Simulation summary

Crystal  Space group  Functional  Remark  net magnetization [μB/atom]
Mo8SbZn  P4mm  r²SCAN  -  0.00
BiPt5  C2/m  r2SCAN+rVV10  -  0.00
cesium lithium tungstate  I-4  r²SCAN  -  0.00
AlB2Ir2  I4/mmm  GGA-PBE  -  0.00
MgMo2CN2  P63/mmc  r²SCAN  -  0.00
Ag2NdSi2  I4/mmm  r²SCAN  4f moments left out  0.00
InPt2Sn  P-6m2  GGA-PBEsol  -  0.00
Ag6Cr2O9  Fm-3m  r2SCAN+U  -  0.00